{"compound": "wurtzite CoO(0001) with 5.7 bridging OH per nm² (a model of cobalt's native oxide) versus amorphous HfO2 with 6.7 OH per nm²", "system": "initial uptake of tetrakis(dimethylamido)hafnium after the inhibitor butanethiol (100 Pa; a layer with a one-molecule gap in each cell wherever it stays), precursor supplied at 10 Pa", "method": "transition-state theory on HSE06-D3(BJ)//r²SCAN+rVV10 (no better than guessing on published processes)", "remark": "r2SCAN+rVV10 missed its lab check on sticking probabilities; first steps on ideal surfaces, not a film's selectivity; one patch of a glass that a learned potential made; this approach missed its lab check on selectivity; uptake on HfO2 is rough; uptake on oxidised Co may be too low", "log10 of the uptake rate on oxidised Co over that on HfO2 (150 °C)": -48.2, "log10 of the uptake rate on oxidised Co over that on HfO2 (250 °C)": -40.6}